Within r2SCAN, Ac2OC2N4 (space group C2/c) is found to have a CBM effective mass of 1.10 m₀.
Within r2SCAN, AmAl2Si2O8 (space group P-3c1) is found to have a silicon 3p occupation number per atom of 0.9, an occupied Si 3p band center relative to the valence band maximum of -8.59 eV, an oxygen 2p occupation number per atom of 5.2 and an occupied O 2p band center relative to the valence band maximum of -7.01 eV.
Within r2SCAN+rVV10, Mo3WS8 (space group P-6m2) is found to have an electron density-of-states effective mass of 3.2 m₀, a 300 K effective density of conduction-band states N_C of 1.4e+20 cm^-3, an energy separation to the next conduction band of 0.00 eV, a hole effective mass of 0.91 m₀, a m_h* (DOS) of 0.81 m₀ and a N_v at 300 K of 1.8e+19 cm^-3.
Within r2SCAN, PtNb2Ta3 (space group P4/mmm) is found to have an ε_1 at 633 nm of -8.9 and an Im(ε) at 633 nm of 24.
In2Mg3Cl8 (space group C2/m) was studied in r2SCAN with spin–orbit coupling, where its spin splitting of the valence band equals 0.00 meV, its VB spin-splitting coefficient α equals 0.00 eV Å, its conduction band spin-splitting energy equals 0.00 meV and its spin-splitting parameter α of the conduction band equals 0.00 eV Å.
In2Pd4La3 (space group C2/m) was studied in r2SCAN, where its width of the hyperbolic region equals 0.00 eV and its absorptive part ε_2 of the interband dielectric function averaged from 800 to 2500 nm equals 36.
W2AlTlO8 (space group P-3m1) was studied in r2SCAN, where its electron effective mass in the ab plane equals 3.5 m₀ and its electron effective mass along c equals 6.5 m₀.
Sn4SrSe8 (space group R-3m) was studied in r2SCAN+rVV10, where its reflectance at a wavelength of 450 nm equals 30 %, its reflectance at a wavelength of 550 nm equals 28 %, its reflectance at a wavelength of 633 nm equals 25 % and its reflectance at a wavelength of 650 nm equals 25 %.
Cu2RhSc3 (space group P-3m1) was studied in r2SCAN, where its DOS at the Fermi level equals 0.62 per eV per atom.
Within r2SCAN+rVV10, MgTe (space group R-3m) is found to have an incompressibility of 20 GPa.
Within r2SCAN, Ru4MnHf5 (space group P4/mmm) is found to have an average on-site plus induced spin moment μ_s per Mn of 0.19 μB.
Within r2SCAN+rVV10, AmK2Cl6 (space group P21/c) is found to have a b-axis hole effective mass of 2.0 m₀, a hole mass 10° off the c-axis of 4.6 m₀ and a hole effective mass at 10 degrees from the direction perpendicular to the bc plane of 18 m₀.
Within r2SCAN, CuCeGe (space group P63/mmc) is found to have an absolute value of eQV_zz/h at the germanium nucleus of 10.5 MHz and a Ge NQR frequency ν_NQR (highest line) of 1.76 MHz.
Pd8TiSb2 (space group Immm) was studied in r2SCAN, where its mean atomic volume equals 16.5 A^3/atom.
Within r2SCAN, In2PdTi3 (space group P4/mmm) is found to have an absolute value of eQV_zz/h at the indium nucleus of 244 MHz and an In NQR frequency ν_NQR (highest line) of 40.6 MHz.
ZnLa2RaS5 (space group I4/mcm) was studied in r2SCAN+rVV10, where its electron effective mass in the ab plane equals 0.46 m₀ and its electron effective mass along c equals 1.1 m₀.